Simulation summary

With r2SCAN, we obtain for Ti2Rh9Cu in P4/mmm a n(Ti 3d) per atom summed over filled states of 2.7, a DOS-weighted average of E − EF over occupied Ti 3d states of -2.52 eV, a n(Rh 4d) per atom summed over filled states of 8.2, a DOS-weighted average of E − EF over occupied Rh 4d states of -2.86 eV, a n(Cu 3d) per atom summed over filled states of 9.7 and a DOS-weighted average of E − EF over occupied Cu 3d states of -2.74 eV. Calculations on SrB2O4 in Pbcn with r2SCAN yield a n(B 2p) per atom summed over filled states of 1.1, a B 2p-band center vs. VBM (occupied states) of -4.62 eV, a n(O 2p) per atom summed over filled states of 5.0 and an O 2p-band center vs. VBM (occupied states) of -2.58 eV. With r2SCAN+rVV10, we obtain for C12H16NiO2S8 in No. 2 a n(Ni 3d) per atom summed over filled states of 8.6, a Ni 3d-band center vs. VBM (occupied states) of -1.80 eV, a n(H 1s) per atom summed over filled states of 0.7, a H 1s-band center vs. VBM (occupied states) of -5.71 eV, a n(C 2p) per atom summed over filled states of 2.8 and a C 2p-band center vs. VBM (occupied states) of -5.55 eV. Calculations on Zr2InGa2 in No. 127 with r2SCAN yield a n(Zr 4d) per atom summed over filled states of 3.1, a DOS-weighted average of E − EF over occupied Zr 4d states of -2.19 eV, a n(In 5s) per atom summed over filled states of 0.9, a DOS-weighted average of E − EF over occupied In 5s states of -6.96 eV, a n(In 5p) per atom summed over filled states of 2.2 and a DOS-weighted average of E − EF over occupied In 5p states of -3.67 eV. Calculations on Co2NiIr2 in P-1 with r2SCAN yield a n(Co 3d) per atom summed over filled states of 7.7, a DOS-weighted average of E − EF over occupied Co 3d states of -2.78 eV, a n(Ni 3d) per atom summed over filled states of 8.8, a DOS-weighted average of E − EF over occupied Ni 3d states of -2.29 eV, a n(Ir 5d) per atom summed over filled states of 8.0 and a DOS-weighted average of E − EF over occupied Ir 5d states of -3.82 eV. Calculations on CsIF4 in No. 140 with r2SCAN yield a n(Cs 5p) per atom summed over filled states of 6.0, a Cs 5p-band center vs. VBM (occupied states) of -6.05 eV, a n(I 5p) per atom summed over filled states of 3.0, an I 5p-band center vs. VBM (occupied states) of -3.06 eV, a n(F 2p) per atom summed over filled states of 5.5 and a F 2p-band center vs. VBM (occupied states) of -3.55 eV. With r2SCAN, we obtain for VRuRhGa in F-43m a n(Ga 4s) per atom summed over filled states of 1.1, a DOS-weighted average of E − EF over occupied Ga 4s states of -7.87 eV, a n(Ga 4p) per atom summed over filled states of 2.3 and a DOS-weighted average of E − EF over occupied Ga 4p states of -4.30 eV. Calculations on Y2NbRh5Ga2 in No. 127 with r2SCAN yield a n(Y 4d) per atom summed over filled states of 2.0, a DOS-weighted average of E − EF over occupied Y 4d states of -2.82 eV, a n(Nb 4d) per atom summed over filled states of 3.9, a DOS-weighted average of E − EF over occupied Nb 4d states of -2.97 eV, a n(Rh 4d) per atom summed over filled states of 8.3 and a DOS-weighted average of E − EF over occupied Rh 4d states of -2.79 eV. Calculations on Y3Al2 in No. 127 with r2SCAN yield a n(Y 4d) per atom summed over filled states of 1.9, a DOS-weighted average of E − EF over occupied Y 4d states of -1.15 eV, a n(Al 3p) per atom summed over filled states of 2.5 and a DOS-weighted average of E − EF over occupied Al 3p states of -1.46 eV. With r2SCAN, we obtain for WC-type molybdenum mononitride a n(Mo 4d) per atom summed over filled states of 4.5, a DOS-weighted average of E − EF over occupied Mo 4d states of -4.49 eV, a n(N 2p) per atom summed over filled states of 4.0 and a DOS-weighted average of E − EF over occupied N 2p states of -6.74 eV. Calculations on SrSeO4 in Cmcm with r2SCAN yield a n(Se 4p) per atom summed over filled states of 1.4, a Se 4p-band center vs. VBM (occupied states) of -5.02 eV, a n(O 2p) per atom summed over filled states of 4.9 and an O 2p-band center vs. VBM (occupied states) of -1.90 eV. With r2SCAN+rVV10, we obtain for Rb4OBr2 in No. 139 a n(Rb 4p) per atom summed over filled states of 6.0, a Rb 4p-band center vs. VBM (occupied states) of -11.93 eV, a n(O 2p) per atom summed over filled states of 5.4, an O 2p-band center vs. VBM (occupied states) of -0.64 eV, a n(Br 4p) per atom summed over filled states of 5.7 and a Br 4p-band center vs. VBM (occupied states) of -4.16 eV. Calculations on HfZrZn6 in P-6m2 with r2SCAN yield a n(Hf 5d) per atom summed over filled states of 4.1, a DOS-weighted average of E − EF over occupied Hf 5d states of -2.12 eV, a n(Zr 4d) per atom summed over filled states of 4.0, a DOS-weighted average of E − EF over occupied Zr 4d states of -1.98 eV, a n(Zn 3d) per atom summed over filled states of 9.9 and a DOS-weighted average of E − EF over occupied Zn 3d states of -7.54 eV. Calculations on Tc3P in No. 121 with r2SCAN yield a n(Tc 4d) per atom summed over filled states of 6.1, a DOS-weighted average of E − EF over occupied Tc 4d states of -3.13 eV, a n(P 3p) per atom summed over filled states of 3.4 and a DOS-weighted average of E − EF over occupied P 3p states of -6.01 eV. Calculations on Ir2In2Ga in No. 71 with r2SCAN yield a n(Ga 4s) per atom summed over filled states of 1.1, a DOS-weighted average of E − EF over occupied Ga 4s states of -7.15 eV, a n(Ga 4p) per atom summed over filled states of 2.0 and a DOS-weighted average of E − EF over occupied Ga 4p states of -4.72 eV. With r2SCAN, we obtain for spinel CdGa2O4 in Fd-3m a n(O 2p) per atom summed over filled states of 5.0 and an O 2p-band center vs. VBM (occupied states) of -2.16 eV.